{"compound": "KAl(CO3)(OH)2", "space_group": "Cmcm", "method": "r²SCAN+rVV10", "heat of formation [eV/atom]": -2.0}
{"compound": "CoCl2", "space_group": "Cmce, no. 64", "method": "GGA-PBE", "site magnetic moment (max.) [μ_B]": 2.51, "net magnetization [T]": 0.00, "energetic preference for ferromagnetism over the lowest-lying alternative ordering [meV per magnetic atom]": 0.0, "experiment": "CoCl2 (rhombohedral, R-3m): ordered moment 3.1 μB (for Co, neutron diffraction)"}
{"compound": "Na2TcI6", "space_group": "R-3, no. 148", "method": "r²SCAN+rVV10", "site magnetic moment (max.) [μ_B]": 2.34, "net magnetization [T]": 0.00, "energetic preference for ferromagnetism over the lowest-lying alternative ordering [meV per magnetic atom]": -11}
{"compound": "LiCoPdF6", "space_group": "R3, no. 146", "method": "r²SCAN+U", "mean atomic volume [A^3/atom]": 12}